DFT results

compound  symmetry  case  method  remark  result
Co(cyclo[CCHCHCHCH])* → Co* + cyclo[CCHCHCHCH]* on Si-terminated CoSi₂(111)  -  -  harmonic transition-state theory on r²SCAN+rVV10//rev-vdW-DF2  the same calculation in rev-vdW-DF2 missed its lab check on barriers; no saddle was found on the path  log10 of the forward rate constant in s⁻¹ (200 °C) 3.7; log10 of the forward rate constant in s⁻¹ (300 °C) 5.6; log10 of the forward rate constant in s⁻¹ (400 °C) 7.0; log10 of the backward rate constant in s⁻¹ (300 °C, per site at unit coverages) 7.9
reaction Ir(acac)3(g) + 3/2 SiH4(g) → Ir(s) + 3/2 SiH3OC(CH3)(CHC(CH3)(O))(g) + 3/2 Hacac(g)  -  Hacac: acetylacetone (enol), acac: acetylacetonate  r²SCAN+rVV10//rev-vdW-DF2  this method missed its lab check, putting depositions too far uphill  electronic reaction energy -1.54 eV; reaction free energy with each gas at 1 bar (200 °C) -2.24 eV; reaction free energy with each gas at 1 bar (300 °C) -2.40 eV; reaction free energy with each gas at 1 bar (400 °C) -2.55 eV
monoclinic HfO₂  P2₁/c  carbon–fluorine defect pair (C_{O}–Fᵢ), charge 0, spin 1/2, on the O site with 3 Hf at a mean 2.08 Å, about C1 symmetry, nucleus: O with 3 Hf at 2.02 to 2.11 Å, 2.69 Å from the atom with the most spin  HSE06  a lower, rearranged state exists  principal ¹⁷O hyperfine value (smallest in size) -5.94 MHz; principal ¹⁷O hyperfine value (middle in size) -6.09 MHz; principal ¹⁷O hyperfine value (largest in size) -14.4 MHz; core-polarization part of the isotropic ¹⁷O hyperfine coupling 1.99 MHz
CCCCC on Mo(110)  -  -  rev-vdW-DF2  -  net Bader charge on the adsorbate -2.75 e; work function change on adsorption (one adsorbate per 1.12 nm²) 0.16 eV; highest harmonic wavenumber of the adsorbate 1345 cm-1
HfO₂:Sr (Pca2₁, 3.12% cation-site substitution, 1.56% of O sites vacant for charge balance)  -  Hf₃₁SrO₆₃ SQS (one configuration), (111) film strained biaxially by +3%, collective polarization reversal with role reversal of polar and spacer layers  LDA  not checked against measurements  energy of the reversed state relative to the start, with the dopants left in place 8.8 meV per formula unit; spontaneous polarization (half the charge switched along c) 44.9 μC/cm²
Ga-substituted anatase TiO₂ with 2 Ga on the Ti sublattice and 1 vacancy on the O sublattice per 12 f.u.  -  lowest-energy config. found, stress = 0, SG C2/m  r²SCAN+rVV10  not checked against measurements  shortest lattice constant 3.688 Å; middle lattice constant 3.805 Å; longest lattice constant 9.810 Å; volume per formula unit 34.40 Å³; largest displacement from an ideal site 1.21 Å
monoclinic Ga₂O₃  -  zirconium at the gallium position (ZrGa), Ga_oct site, charge state +1, n_def = 1 × 10²⁰ cm⁻³, scattering by free carriers not included, isotropic average  PBEsol (partly with r²SCAN force constants) + T-matrix and Boltzmann transport  the same calculation in r2SCAN missed its lab check on dopants that give free carriers  lattice thermal conductivity at 300 K (with only the defect's mass change) 16.8 W/(m K)
otherwise H-saturated Si(001)(2×1)  -  reaction F* + H* → HF(g) (recombinative desorption) at the two atoms of one dimer (Ge-F and Ge-H), surface supercell of 2.36 nm²  ωB97M-V//r²SCAN+rVV10 with a CCSD(T) cluster correction  not checked against measurements  reaction energy (to the separated products) 1.79 eV; reaction energy (to the adsorbed products, before desorption) 1.56 eV; desorption energy of the gaseous product 0.22 eV
TiF4 adsorbed on α-cristobalite SiO2(101) with 2.4 OSiMe3 and 2.4 OH per nm²  -  coverage 0.61 per nm², intact  r²SCAN+rVV10  not checked against measurements; distant slab atoms move, so it may depend on the cell's size; one of several forms of this termination  adsorption energy (negative if bound) -0.86 eV
amorphous In-Ga-Zn oxide (In:Ga:Zn = 1:1:4)  -  Zn atom (neighbours O at 1.96, 2.00 and 2.07 Å; nearest metal Zn at 2.71 Å; 1.64 Å from the defect) with the most spin in its sphere at an O vacancy (charge +1; the missing O was bonded to 1 In and 2 Zn; nearest metals Zn at 1.6 Å, Zn at 1.7 Å, Zn at 2.7 Å, In at 3.0 Å and In at 3.1 Å)  LAK on r²SCAN geometries  not checked against measurements; a learned potential made the glass; it may ionize in a larger cell; the isotropic part lacks core polarization; this form is never the stable one in HSE06  isotropic ⁶⁷Zn hyperfine coupling 348 MHz; principal ⁶⁷Zn hyperfine value (smallest in size) 336 MHz; principal ⁶⁷Zn hyperfine value (middle in size) 338 MHz; principal ⁶⁷Zn hyperfine value (largest in size) 369 MHz
CH3N(CH3)CHCHN(CH3)CH3 adsorbed on Co(0001)  -  -  rev-vdW-DF2  this method missed its lab check on binding energies  harmonic free energy of adsorption at 10 Pa (200 °C) -0.44 eV; harmonic free energy of adsorption at 10 Pa (300 °C) -0.13 eV; harmonic free energy of adsorption at 10 Pa (400 °C) 0.18 eV
amorphous In-Zn oxide (In:Zn = 1:3)  -  O atom (neighbours Zn at 1.88 Å (which has 3 O), Zn at 1.95 Å (4 O), Zn at 1.99 Å (4 O), Zn at 2.00 Å (4 O); 3.8 Å from the defect) at an O vacancy holding one H (charge -1; as H on metal; the missing O was bonded to 3 In and 1 Zn; nearest metals In at 1.7 Å, Zn at 2.0 Å, Zn at 2.2 Å, Zn at 2.7 Å and Zn at 3.0 Å)  HSE06 on r²SCAN geometries  such values missed their lab check; a learned potential made the glass; it may ionize in a larger cell; metals trap two of the electrons, and in HSE06 such forms are almost never as stable as charge +1  quadrupole coupling C_Q of ¹⁷O 3.44 MHz; field-gradient asymmetry η 0.13
amorphous In-Ga oxide (In:Ga = 3:1)  -  H atom (neighbours Ga at 1.62 Å (which has 3 O), In at 1.95 Å (5 O); nearest O at 2.51 and 2.65 Å; H at 2.10 Å) at an O vacancy holding two H (charge 0; as two H on metals; the missing O was bonded to 2 In and 2 Ga; nearest metals Ga at 2.1 Å, In at 2.1 Å, Ga at 2.2 Å, In at 2.5 Å and Ga at 3.3 Å)  HSE06 on r²SCAN geometries  such values missed their lab check, which had only other elements; a learned potential made the glass  quadrupole coupling C_Q of ²H 0.096 MHz; field-gradient asymmetry η 0.02
SiFCH3 adsorbed on Si-terminated TaSi2(10-12)  -  -  rev-vdW-DF2  -  net Bader charge on the adsorbate -0.02 e; work function change on adsorption (one adsorbate per 1.53 nm²) -0.13 eV; highest harmonic wavenumber of the adsorbate 3031 cm-1
amorphous Si3N4 with 4.3 NH2 and 4.3 NH per nm², carrying the product of Mo(C6H6)2 → Mo(C6H6)* + C6H6  -  reaction Mo(C6H6)* + H2 → Mo(H2)* + C6H6 (with the co-reactant's H-H bond parted), 1.16 nm² cell  rev-vdW-DF2//r²SCAN+rVV10  not checked against measurements; a higher saddle may lie on the way; a lower path may exist; a structure isn't fully relaxed; its edge-sharing tetrahedra may be unusually reactive; its electronic state is in doubt; one patch of a glass that a learned potential made; the precursor's own reaction is doubtful; the products lie above the transition state; the saddle may be that of another motion; the slab has a lower form  transition-state energy (relative to the separated reactants) 1.90 eV
gas-phase reaction InH2(iPr) → InH + C3H8  -  -  ωB97M-V  not checked against measurements; a structure keeps a stray imaginary mode; a lower saddle may have been missed  activation enthalpy at 298 K (one step) 235.3 kJ/mol; Gibbs energy of activation at 298 K and 1 bar (one step) 236 kJ/mol; Gibbs energy of activation at 500 K and 1 bar (one step) 236 kJ/mol; Gibbs energy of activation at 700 K and 1 bar (one step) 237 kJ/mol; activation entropy at 298 K and 1 bar (one step) -1 J/(mol K)